Relaxed structures from a DFT study of an ordered monolayer of the sulfonic acid C18H38O3S (R-SO3H → RSO3* + H*, R = octadecyl, H* on a surface anion) on bare rutile TiO2(110)

They can include metastable forms, forms that only their symmetry keeps from distorting, and reference structures, such as a clean host or a free molecule. Many lattices were held, and may come from another functional. Learned potentials proposed many of the starting structures, and made any amorphous part.

A slab (36 C, 80 H, 32 O, 2 S and 12 Ti atoms), relaxed in rev-vdW-DF2 with the first 18 atoms held:
162
Lattice="4.7614 3.4867 0 -3.8299 5.23 0 0 0 54" pbc="T T F"
H -3.136 5.734 1
H -0.756 7.477 1
H -0.01 4.998 1.433
H 2.371 6.741 1.433
O -1.346 6.812 1.391
O 1.035 8.555 1.391
O -1.915 2.615 2.001
O 0.466 4.358 2.001
Ti 0 0 3.27
Ti 2.381 1.743 3.27
O 0.441 1.895 3.27
Ti -0.725 3.487 3.27
O 2.821 3.639 3.27
O -1.89 5.078 3.27
Ti 1.656 5.23 3.27
O 0.491 6.821 3.27
O -1.915 2.615 4.538
O 0.466 4.358 4.538
O -3.811 5.231 5.314
O -1.443 6.966 5.315
O 2.41 4.195 6.542
O 0.917 6.252 6.539
Ti -0.242 7.844 6.535
O 0.043 2.463 6.563
Ti 0.476 4.359 6.557
O -1.467 4.507 6.561
Ti -2.62 6.102 6.557
Ti -1.906 2.609 6.65
O 4.752 3.48 7.87
O -1.418 6.958 7.884
O 0.488 4.403 8.529
O 2.84 6.082 8.542
O 0.45 1.915 9.771
Ti -0.638 3.529 9.844
Ti 4.731 3.507 9.788
O -1.911 5.061 9.822
Ti -1.442 6.94 9.812
O 2.808 3.622 9.906
Ti 1.654 5.22 9.901
O 0.491 6.844 9.937
O -1.878 2.624 11.127
O 0.454 4.383 11.069
O 0.059 0.229 11.848
H -2.032 3.187 11.943
O -1.692 6.773 11.921
H 0.527 5.241 12.496
S -2.532 5.755 12.639
O -1.804 4.528 12.956
O 0.785 5.842 13.279
H 0.311 2.21 13.938
O 2.529 4.224 13.967
C 0.76 1.235 14.18
S 1.397 4.984 14.45
H -0.05 0.556 14.493
H 2.609 2.093 14.85
H -1.999 3.327 14.994
O 0.35 4.242 15.128
H -1.394 5.598 15.224
C -1.932 6.556 15.196
C 1.944 6.295 15.518
H 1.087 6.981 15.629
C 1.429 1.67 16.616
H 0.823 2.59 16.603
H 3.194 4.981 16.697
C 2.379 5.71 16.858
H 0.78 0.859 17.003
H 3.294 2.63 17.12
H 1.537 5.156 17.31
H -1.045 3.843 17.363
H -0.612 6.155 17.591
C -1.205 7.09 17.556
C -1.91 3.318 17.81
H -2.71 4.073 17.925
H 1.692 3.233 18.946
C 2.262 2.283 18.98
H -0.748 2.005 19.076
C -1.535 2.775 19.184
H 1.58 1.533 19.429
H 4.176 3.189 19.418
H 2.351 5.747 19.63
H -0.174 4.374 19.683
H 0.212 6.731 19.929
C -0.345 7.687 19.883
C -1.053 3.868 20.131
H -1.837 4.644 20.222
C 3.155 2.916 21.304
H 2.619 3.884 21.261
H 0.087 2.569 21.428
C -0.686 3.356 21.519
H 0.332 0.288 21.74
H 2.449 2.197 21.767
H -1.569 2.867 21.976
H 0.7 4.947 21.982
H 1.088 7.32 22.247
C 0.555 8.289 22.203
C -0.181 4.458 22.444
H -0.954 5.246 22.533
C 4.057 3.522 23.623
H 3.529 4.494 23.577
H 0.96 3.165 23.745
C 0.194 3.958 23.835
H 3.344 2.809 24.083
H -2.593 6.113 24.068
H -0.689 3.478 24.303
H 1.597 5.539 24.284
C -3.307 5.401 24.526
H -2.78 4.429 24.576
C 0.712 5.062 24.752
H -0.053 5.858 24.837
C 0.187 0.638 25.943
H -0.34 1.609 25.893
H 1.85 3.772 26.06
C 1.084 4.567 26.146
H 4.233 3.413 26.401
H -1.706 6.719 26.397
H 0.199 4.089 26.612
H 2.487 6.148 26.598
H -1.891 5.034 26.904
C -2.421 6.005 26.852
C 1.599 5.673 27.062
H 0.834 6.47 27.14
H 0.53 2.209 28.213
C 1.066 1.241 28.267
H 2.735 4.393 28.383
C 1.962 5.182 28.46
H 0.354 0.525 28.723
H -0.834 7.336 28.724
H -1.411 3.286 28.924
H 1.077 4.697 28.918
H -1.011 5.653 29.239
C -1.547 6.62 29.18
C 2.462 6.292 29.38
H 1.69 7.083 29.451
H 1.388 2.826 30.526
C 1.929 1.862 30.59
H 3.592 5.016 30.709
C 2.817 5.803 30.781
H 1.219 1.144 31.046
H 0.026 7.964 31.05
H 1.929 5.315 31.232
H -0.572 3.918 31.25
C -0.69 7.254 31.509
H -0.154 6.288 31.586
C -1.454 3.426 31.707
H -2.233 4.209 31.784
H 2.241 3.478 32.826
C 2.774 2.513 32.911
H -0.3 2.159 33.02
C -1.086 2.932 33.105
H 2.054 1.806 33.364
H 0.884 8.608 33.403
H 0.259 4.555 33.569
H 2.801 5.914 33.56
C 0.152 7.903 33.832
C -0.601 4.041 34.038
H 0.668 6.94 33.982
H -1.395 4.804 34.139
H 3.691 3.059 34.823
H 0.612 2.784 35.345
C -0.202 3.525 35.419
H -1.054 3.033 35.917
H 0.144 4.34 36.074

A slab (36 C, 80 H, 32 O, 2 S and 12 Ti atoms), relaxed in rev-vdW-DF2 with the first 18 atoms held:
162
Lattice="4.7614 3.4867 0 -3.8299 5.23 0 0 0 54" pbc="T T F"
H -3.136 5.734 1
H -0.756 7.477 1
H -0.01 4.998 1.433
H 2.371 6.741 1.433
O -1.346 6.812 1.391
O 1.035 8.555 1.391
O -1.915 2.615 2.001
O 0.466 4.358 2.001
Ti 0 0 3.27
Ti 2.381 1.743 3.27
O 0.441 1.895 3.27
Ti -0.725 3.487 3.27
O 2.821 3.639 3.27
O -1.89 5.078 3.27
Ti 1.656 5.23 3.27
O 0.491 6.821 3.27
O -1.915 2.615 4.538
O 0.466 4.358 4.538
O -3.817 5.22 5.313
O -1.425 6.973 5.312
O 0.04 2.456 6.549
O -1.456 4.51 6.548
Ti -2.618 6.099 6.531
Ti -0.237 7.843 6.548
O 2.419 4.197 6.569
Ti 0.478 4.349 6.555
O 0.912 6.245 6.568
Ti -1.901 2.614 6.682
O -3.796 5.225 7.866
O -1.446 6.962 7.87
O 0.452 4.335 8.546
O -1.898 2.645 8.561
Ti 2.375 1.758 9.782
O 2.84 3.651 9.778
Ti -3.813 5.218 9.78
Ti 1.614 5.201 9.829
O 0.503 6.815 9.809
O 0.449 1.88 9.906
O -1.884 5.087 9.935
Ti -0.659 3.535 9.967
O 0.514 4.363 11.08
O 2.848 6.068 11.18
O 2.535 1.934 11.841
O 4.581 3.355 11.861
H 3.112 5.611 12.01
S 3.451 2.788 12.671
H 0.855 6.157 13.058
H 0.815 3.554 13.3
O 2.72 3.864 13.339
O -0.031 3.333 13.786
C 0.37 6.839 13.778
H -0.482 6.316 14.233
H -2.867 4.782 14.36
C 1.366 7.401 14.79
H 2.133 6.626 14.92
O 1.432 1.742 15.009
S 0.338 2.665 15.19
O -0.904 2.171 15.73
H 1.789 4.436 15.706
H 3.945 3.392 16.089
C 0.886 4.028 16.19
H 0.073 4.771 16.159
C 0.801 7.764 16.17
H 0.202 6.918 16.563
H -2.2 5.396 16.71
C -2.829 4.604 17.155
H -2.18 3.716 17.26
H 1.92 2.744 17.587
C 1.158 3.544 17.613
H 0.236 3.103 18.033
H 2.573 5.103 18.086
H -0.082 0.734 18.452
C 1.64 4.684 18.505
C -3.277 5.062 18.544
H 0.897 5.503 18.492
H -1.464 6.152 18.996
H 0.848 7.771 19.012
H -1.44 4.464 19.516
C -2.087 5.362 19.462
C 1.876 4.235 19.943
H 2.584 3.384 19.95
H -1.397 2.247 20.382
H 0.929 3.853 20.373
H 0.741 1.472 20.84
C 2.422 5.353 20.825
H 1.716 6.205 20.818
C -2.458 5.793 20.883
H -0.612 6.845 21.292
H -3.084 5.009 21.354
H -0.607 5.153 21.801
C -1.237 6.063 21.766
H 3.37 4.051 22.265
C 2.683 4.919 22.263
H -0.548 2.905 22.651
H 1.738 4.564 22.718
C -1.486 2.545 23.121
H -2.175 3.411 23.128
H 1.627 2.176 23.165
C -1.576 6.494 23.194
H 0.279 7.542 23.572
H -2.196 5.713 23.677
H 0.291 5.847 24.074
C -0.338 6.757 24.054
H -0.516 1.241 24.544
C -1.194 2.116 24.555
H 0.361 3.572 24.912
H 2.629 5.257 25.034
C -0.572 3.225 25.399
H -1.251 4.1 25.415
H 2.55 2.865 25.473
C -0.656 7.181 25.488
H 1.209 8.218 25.851
H -1.272 6.398 25.974
H 1.216 6.521 26.35
C 0.592 7.435 26.336
H 0.409 1.919 26.812
C -0.265 2.796 26.83
H 1.302 4.243 27.185
H -1.2 2.453 27.317
C 0.366 3.902 27.671
H -0.308 4.78 27.686
H 3.493 3.542 27.761
C 0.285 7.857 27.773
H -2.607 5.402 28.134
H -0.332 7.075 28.259
H -2.605 3.704 28.63
C -3.226 4.619 28.617
H 1.343 2.593 29.085
C 0.668 3.469 29.103
H 2.232 4.915 29.477
H -0.269 3.123 29.583
H -0.327 0.726 30.039
C 1.294 4.57 29.956
H 0.62 5.448 29.975
C -3.538 5.039 30.053
H -1.668 6.063 30.433
H 0.6 7.745 30.533
H -1.678 4.366 30.934
C -2.296 5.283 30.91
H 2.255 3.239 31.356
C 1.589 4.122 31.385
H 3.166 5.547 31.768
H 0.649 3.78 31.86
H 0.581 1.391 32.309
C 2.228 5.205 32.25
C -2.625 5.71 32.341
H 1.564 6.089 32.286
H -0.752 6.749 32.747
H -3.249 4.929 32.818
C -1.387 5.968 33.198
H -0.775 5.058 33.297
H 3.173 3.835 33.629
C 2.537 4.74 33.673
H -0.621 2.663 33.993
H 1.599 4.427 34.171
H -1.657 6.304 34.213
C -1.525 2.312 34.525
H -2.183 3.196 34.625
H -0.44 0.941 35.825
C -1.131 1.797 35.908
H -0.632 2.574 36.507
H 2.746 4.941 36.471

A slab (36 C, 80 H, 32 O, 2 S and 12 Ti atoms), relaxed in rev-vdW-DF2 with the first 18 atoms held:
162
Lattice="4.7614 3.4867 0 -3.8299 5.23 0 0 0 54" pbc="T T F"
H -3.136 5.734 1
H -0.756 7.477 1
H -0.01 4.998 1.433
H 2.371 6.741 1.433
O -1.346 6.812 1.391
O 1.035 8.555 1.391
O -1.915 2.615 2.001
O 0.466 4.358 2.001
Ti 0 0 3.27
Ti 2.381 1.743 3.27
O 0.441 1.895 3.27
Ti -0.725 3.487 3.27
O 2.821 3.639 3.27
O -1.89 5.078 3.27
Ti 1.656 5.23 3.27
O 0.491 6.821 3.27
O -1.915 2.615 4.538
O 0.466 4.358 4.538
O -3.812 5.211 5.314
O -1.417 6.959 5.313
O 0.047 2.451 6.524
O 2.424 4.193 6.546
Ti -2.613 6.092 6.538
Ti -1.887 2.598 6.556
Ti 0.483 4.348 6.647
O -1.463 4.494 6.558
O 0.932 6.248 6.578
Ti -0.23 7.836 6.557
O -3.814 5.24 7.882
O -1.448 6.958 7.867
O -1.83 2.58 8.531
O 0.475 4.328 8.544
O 0.528 6.786 9.75
O 2.84 3.607 9.845
Ti -1.413 6.903 9.789
Ti 0.932 8.693 9.813
O 0.476 1.854 9.939
Ti -0.687 3.441 9.882
O -1.873 5.049 9.894
Ti 1.757 5.276 9.864
O -1.908 2.644 11.071
O 0.524 4.348 11.139
O -1.203 6.929 11.827
H 1.025 4.012 11.938
O 0.74 8.43 11.922
H -1.705 3.462 12.515
S 3.32 2.767 12.632
O 2.415 3.858 12.958
O -1.476 3.932 13.39
O 0.124 2.063 13.744
H 0.7 6.41 13.859
C -0.053 7.16 14.147
S -0.851 2.894 14.409
H -0.997 6.646 14.403
H -3.377 5.064 14.943
H 0.809 4.462 14.996
O 2.834 5.74 15.143
C 0.429 8.097 15.257
H 3.54 3.69 15.369
C -0.021 3.987 15.541
H -0.759 4.744 15.853
H 1.206 2.413 16.368
H 1.256 6.499 16.455
C 0.614 7.378 16.6
C 0.468 3.155 16.725
H -0.366 7.006 16.964
H -0.382 2.584 17.139
H -2.639 5.309 17.241
H 1.961 4.556 17.433
C 1.249 8.27 17.678
C 1.084 4.01 17.828
H 4.372 3.836 17.981
H 0.354 4.78 18.144
H -2.315 3.234 18.585
H 2.234 2.415 18.725
C 1.712 7.483 18.909
C 1.49 3.173 19.035
H 0.856 6.916 19.325
H 0.611 2.603 19.397
H -1.586 5.438 19.606
H 2.915 4.602 19.811
C -2.426 4.847 20.022
C 2.06 4.003 20.18
H -3.167 5.587 20.381
H 1.3 4.735 20.518
H -1.154 3.301 20.845
H 3.278 2.432 21.022
C -1.92 4.016 21.206
C 2.512 3.155 21.364
H 2.011 6.88 21.594
H 1.661 2.542 21.722
H -0.504 5.467 21.975
H 3.902 4.61 22.155
C -1.333 4.84 22.356
C 3.072 3.974 22.521
H -2.1 5.548 22.728
H 2.295 4.675 22.887
H -0.047 3.29 23.151
H 0.516 7.648 23.307
C -0.825 3.986 23.522
C 3.568 3.114 23.679
H -1.65 3.345 23.89
H 2.74 2.472 24.04
H 0.562 5.444 24.326
H 0.187 1.087 24.478
C -0.258 4.796 24.691
C 4.13 3.922 24.844
H -1.038 5.484 25.073
H 3.349 4.607 25.228
H 1.042 3.245 25.462
H 1.598 7.597 25.596
C 0.258 3.93 25.843
C 0.818 8.281 25.985
H -0.56 3.276 26.205
H 0 7.627 26.346
H 1.636 5.389 26.658
H 1.271 1.016 26.794
C 0.821 4.732 27.019
C 0.452 0.363 27.156
H 0.037 5.412 27.406
H -0.328 1.046 27.545
H 2.128 3.181 27.775
H -2.083 4.03 27.904
C 1.343 3.861 28.163
C -2.861 4.715 28.294
H 0.528 3.203 28.523
H 1.08 7.551 28.654
H 2.729 5.309 28.986
H -1.472 6.162 29.106
C 1.906 4.659 29.341
C -2.293 5.511 29.466
H 1.125 5.344 29.725
H 0.757 0.968 29.852
H 3.19 3.09 30.094
H -1.002 3.95 30.229
C 2.412 3.777 30.483
C -1.783 4.636 30.61
H 1.587 3.128 30.834
H -2.606 3.986 30.966
H -0.953 1.717 31.328
H -0.381 6.062 31.432
C 2.98 4.554 31.671
C -1.227 5.441 31.784
H 2.205 5.239 32.069
H -1.999 6.155 32.131
H 0.414 8.187 32.387
H -0.007 3.858 32.613
C 3.479 3.644 32.794
C -0.772 4.581 32.961
H 2.646 2.999 33.13
H -1.624 3.969 33.319
H 0.149 1.539 33.695
H 0.644 5.999 33.776
C 4.055 4.396 33.992
C -0.206 5.387 34.132
H 3.302 5.059 34.449
H -0.971 6.105 34.481
H 4.406 3.7 34.772
H 1.025 3.797 34.983
C 0.245 4.51 35.3
H -0.597 3.921 35.7
H 0.656 5.112 36.125

A slab (36 C, 82 H, 45 O, 2 S and 18 Ti atoms), relaxed in rev-vdW-DF2 with the first 27 atoms held:
183
Lattice="-8.5913 1.7433 0 1.4492 -6.9734 0 0 0 54" pbc="T T F"
H -6.449 -4.726 1
H -4.068 -2.983 1
H -1.687 -1.239 1
H -3.322 -5.462 1.433
H -0.941 -3.719 1.433
O -4.658 -3.648 1.391
O -2.277 -1.905 1.391
H -7.152 -0.232 1.433
O -8.488 1.582 1.391
O -0.466 -4.358 2.001
O -6.676 -0.872 2.001
O -4.296 0.872 2.001
O -5.202 -5.382 3.27
Ti -1.656 -5.23 3.27
O -2.821 -3.639 3.27
Ti -4.761 -3.487 3.27
Ti 0.725 -3.487 3.27
O -6.701 -3.335 3.27
O -0.441 -1.895 3.27
Ti -2.381 -1.743 3.27
O -4.321 -1.591 3.27
Ti -5.486 0 3.27
Ti 0 0 3.27
O -1.94 0.152 3.27
O -0.466 -4.358 4.538
O -6.676 -0.872 4.538
O -4.296 0.872 4.538
O -4.743 -3.507 5.305
O -2.354 -1.749 5.306
O -8.566 1.732 5.318
O -0.888 -6.264 6.544
O -2.391 -4.216 6.55
O -7.105 -2.778 6.545
Ti -3.554 -2.639 6.506
O -4.719 -1.032 6.537
Ti -5.945 -4.383 6.577
Ti -0.447 -4.354 6.583
O -0.005 -2.477 6.556
Ti -6.661 -0.889 6.617
Ti -1.171 -0.864 6.562
Ti -4.283 0.85 6.58
O -6.218 1.013 6.567
O -4.761 -3.462 7.847
O -2.344 -1.765 7.862
O -8.575 1.725 7.89
O -0.441 -4.379 8.541
O -4.273 0.852 8.527
O -6.667 -0.888 8.555
Ti -1.659 -5.209 9.704
O -2.832 -3.691 9.764
Ti -4.784 -3.493 9.769
O -6.708 -3.36 9.846
Ti -2.372 -1.773 9.765
O -4.263 -1.552 9.774
O -5.146 -5.369 9.856
O -0.425 -1.923 9.89
Ti -5.524 -0.049 9.911
Ti -0.001 -0.03 9.883
O -1.915 0.114 9.914
Ti -7.806 -1.726 9.984
O -0.495 -4.386 11.125
O -6.636 -0.893 11.097
O -4.236 0.853 11.151
O -4.713 -3.171 11.744
O -6.975 -5.234 11.862
O -2.482 -2.131 11.876
H -3.838 0.339 11.892
H -0.382 -4.963 11.955
S -3.71 -2.515 12.66
H -3.24 -4.737 13.012
O -0.335 -6.122 13.06
S 1.08 -6.525 13.21
O -4.24 -1.385 13.391
H -0.677 -1.834 13.525
C -3.38 -3.908 13.726
O -6.669 -3.775 13.821
H -6.774 0.322 13.88
H -4.369 -4.037 14.201
H -1.282 -3.817 14.223
C -0.299 -1.042 14.188
C -2.253 -3.868 14.741
C -7.486 0.41 14.72
H -2.445 -6.017 14.859
H -7.68 -1.736 14.87
H -1.023 -0.884 15.006
H -7.158 1.259 15.348
H -2.336 -2.986 15.401
H -5.333 -1.154 15.534
C -7.477 -0.883 15.54
C -2.32 -5.168 15.557
H -0.187 -5.39 15.765
H -3.226 -5.154 16.194
H -6.394 -3.283 16.322
H 0.29 -2.597 16.28
C -6.157 -1.143 16.269
C -1.083 -5.431 16.41
H -2.801 -0.601 16.364
C -6.177 -2.467 17.036
H -5.947 -0.309 16.969
H -4.035 -2.787 17.058
C -2.59 0.188 17.115
H -0.953 -4.626 17.159
H -0.448 -0.131 17.176
H -5.133 -4.931 17.796
C -4.878 -2.782 17.777
H -7.015 -2.461 17.761
H -1.573 -2.302 17.838
H -3.45 0.164 17.811
C -1.308 -0.153 17.873
C -4.922 -4.118 18.52
H -4.651 -1.97 18.497
H 0.35 -6.333 18.617
H -2.782 -4.444 18.584
C -1.354 -1.507 18.579
H -7.808 -0.106 18.603
H -5.777 -4.117 19.223
C -3.639 -4.444 19.285
H -0.334 -3.992 19.336
C -0.061 -1.845 19.32
H -2.203 -1.522 19.29
H -5.347 0.38 19.299
C -3.689 -5.782 20.024
H -3.43 -3.633 20.011
H 0.166 -1.037 20.043
H -1.548 -6.098 20.085
C -0.108 -3.182 20.057
H -6.561 -1.773 20.079
H -5.994 1.191 20.727
C -2.404 -6.104 20.787
H 0.919 -5.659 20.813
H -0.951 -3.177 20.775
C -7.404 -1.769 20.797
H -4.109 -1.28 20.795
H -2.197 -5.294 21.515
C -7.45 -3.105 21.536
H -7.177 -0.958 21.518
C -3.896 -0.471 21.521
H -5.31 -3.437 21.569
H -1.754 -0.79 21.569
H 0.295 -4.845 22.249
H -4.747 -0.476 22.229
C -6.158 -3.435 22.282
H -2.853 -2.945 22.278
C -2.606 -0.796 22.276
H -7.864 1.39 22.29
C -6.208 -4.774 23.018
H -5.937 -2.626 23.006
C -2.65 -2.137 23.009
H -2.395 0.013 23.003
H -4.067 -5.088 23.087
H -0.509 -2.451 23.082
H -7.066 -4.776 23.716
H -3.51 -2.146 23.706
C -4.927 -5.1 23.785
H -1.617 -4.609 23.767
C -1.369 -2.46 23.778
H -6.624 -0.274 23.765
H -4.725 -4.297 24.522
C -1.421 -3.805 24.504
H -1.168 -1.655 24.512
C -6.427 0.527 24.505
H 0.721 -4.115 24.596
H -4.285 0.22 24.591
H -0.397 -6.279 25.237
H -2.286 -3.816 25.195
H -5.396 -1.949 25.229
H -7.291 0.513 25.197
C -0.147 -4.135 25.283
C -5.151 0.196 25.28
C -0.203 -5.49 25.988
H 0.042 -3.34 26.03
C -5.203 -1.162 25.982
H -4.963 0.99 26.029
H -6.641 -4.094 26.108
H -3.049 -1.501 26.097
H -1.072 -5.509 26.671
H -6.072 -1.184 26.665
C 1.067 -5.829 26.768
C -3.931 -1.498 26.759
H 0.994 -6.82 27.245
H -3.999 -2.49 27.233
H -7.336 -3.344 27.562
H -3.744 -0.758 27.554

A slab (36 C, 82 H, 45 O, 2 S and 18 Ti atoms), relaxed in rev-vdW-DF2 with the first 27 atoms held:
183
Lattice="7.142 5.2301 0 -3.8299 5.23 0 0 0 54" pbc="T T F"
H -3.136 5.734 1
H -0.756 7.477 1
H 1.625 9.221 1
H -0.01 4.998 1.433
H 2.371 6.741 1.433
O -1.346 6.812 1.391
H 4.751 8.485 1.433
O 1.035 8.555 1.391
O 3.415 10.299 1.391
O -1.915 2.615 2.001
O 0.466 4.358 2.001
O 2.846 6.102 2.001
Ti 0 0 3.27
Ti 2.381 1.743 3.27
O 0.441 1.895 3.27
Ti -0.725 3.487 3.27
Ti 4.761 3.487 3.27
O 2.821 3.639 3.27
O -1.89 5.078 3.27
Ti 1.656 5.23 3.27
O 5.202 5.382 3.27
O 0.491 6.821 3.27
Ti 4.037 6.973 3.27
O 2.871 8.565 3.27
O -1.915 2.615 4.538
O 0.466 4.358 4.538
O 2.846 6.102 4.538
O -3.812 5.223 5.322
O -1.436 6.959 5.306
O 0.959 8.715 5.304
O 0.035 2.455 6.547
O 2.419 4.198 6.546
Ti -0.236 7.841 6.469
Ti -1.898 2.61 6.629
Ti 0.477 4.346 6.57
O -1.46 4.501 6.553
O 4.801 5.945 6.552
Ti -2.645 6.075 6.594
Ti 2.869 6.099 6.569
O 0.92 6.244 6.559
O 3.304 7.99 6.554
Ti 2.173 9.602 6.599
O 0.952 8.706 7.85
O -3.806 5.224 7.897
O -1.443 6.968 7.863
O 0.449 4.322 8.53
O 2.884 6.113 8.525
O -1.902 2.618 8.57
Ti 1.676 5.205 9.65
Ti 2.385 1.761 9.747
O 2.834 3.654 9.735
Ti 0.952 8.714 9.739
O 0.498 6.808 9.814
O 0.458 1.89 9.921
O -1.859 5.098 9.922
O 5.212 5.368 9.888
O 2.872 8.549 9.872
Ti -0.763 3.444 9.973
Ti -3.801 5.207 10.01
Ti 4.1 6.99 9.956
O 0.528 4.369 11.112
O 2.822 6.06 11.104
O 5.224 7.843 11.118
O 4.589 3.401 11.846
O 2.535 2.052 11.892
H 0.365 4.965 11.893
H 2.294 6.368 11.889
O 3.316 10.366 11.898
S -0.012 7.586 12.587
O 0.798 6.377 12.825
H 0.123 2.224 13.268
S -3.537 5.128 13.42
O -2.107 5.135 13.645
H 3.339 5.052 13.576
H 5.687 6.686 13.595
C -0.394 1.478 13.896
O 2.841 9.296 14.048
H 1.794 4.33 14.079
C 3.509 2.997 14.212
C 2.871 4.375 14.312
H 0.699 8.24 14.634
H 2.927 2.2 14.705
H -0.473 3.882 15.006
H 2.765 6.993 15.193
C -0.221 1.77 15.385
H -1.938 3.08 15.537
H 0.853 1.77 15.643
C -0.847 3.125 15.719
C 3.104 4.92 15.728
H 4.196 4.988 15.897
H 1.364 6.19 15.926
H -0.689 0.967 15.985
C 2.466 6.284 15.988
H 2.727 4.191 16.473
H -0.899 5.679 16.599
H 2.476 8.923 16.855
C -0.579 3.614 17.139
H 0.514 3.683 17.309
H -2.317 4.895 17.3
C -1.217 4.98 17.398
C 2.86 6.855 17.352
H 3.962 6.958 17.396
H 1.113 8.104 17.637
C 2.217 8.207 17.661
H -0.957 2.88 17.878
H 2.592 6.131 18.148
H 2.614 2.402 18.178
H 6.08 5.623 18.526
C -0.865 5.579 18.757
H 0.236 5.672 18.844
H 1.221 1.619 18.936
C 2.323 1.713 18.998
C 2.64 8.781 19.014
H 3.743 8.882 19.042
H 4.725 4.8 19.309
C 5.829 4.902 19.331
H -1.173 4.882 19.562
H 2.336 4.391 19.77
H 2.384 8.059 19.815
H -1.302 2.316 20.179
C 2.709 2.336 20.338
H -0.019 7.668 20.391
H 0.959 3.595 20.541
C 2.061 3.696 20.589
H 0.216 0.361 20.702
C 6.256 5.483 20.679
H 4.503 6.717 20.985
C 5.606 6.83 20.993
H -1.399 6.873 21.157
H 2.071 6.367 21.38
H 6.009 4.761 21.483
H -1.514 4.259 21.82
C 2.459 4.311 21.929
H 3.562 4.416 21.972
H 0.708 5.561 22.164
C 1.81 5.666 22.198
C -1.098 2.198 22.33
H 0.004 2.312 22.339
C -1.751 3.546 22.634
H 4.289 8.662 22.623
H 2.193 3.61 22.746
H 1.824 8.332 22.998
H 5.81 6.715 23.145
H -1.709 6.212 23.469
C 2.224 6.276 23.536
H 3.326 6.384 23.565
H 0.471 7.52 23.791
C 1.573 7.629 23.817
C -1.317 4.145 23.971
H -0.215 4.253 23.987
H -3.067 5.391 24.246
C -1.965 5.495 24.274
H 1.969 5.571 24.353
H 5.432 5.062 24.598
H -1.559 3.434 24.786
H 1.948 2.921 25.101
C 1.993 8.241 25.153
H 3.095 8.348 25.177
H 4.073 4.26 25.389
C 5.174 4.367 25.422
C -1.543 6.08 25.622
H -0.439 6.161 25.657
H 0.567 2.142 25.881
C 1.672 2.218 25.913
H 1.739 7.542 25.974
H 5.2 7.031 26.153
H -1.818 5.373 26.43
H 1.78 4.9 26.732
C 5.584 4.996 26.754
H 6.686 5.102 26.787
H 3.835 6.248 26.949
C 4.933 6.359 26.99
C 2.104 2.808 27.256
H 3.208 2.875 27.284
H 0.394 4.136 27.539
C 1.496 4.185 27.523
H 5.318 4.311 27.583
H 1.822 2.11 28.067
C 5.334 7.007 28.314
H -0.716 1.92 28.373
H 4.859 7.993 28.443
H 1.83 4.601 28.486
H 5.036 6.378 29.169
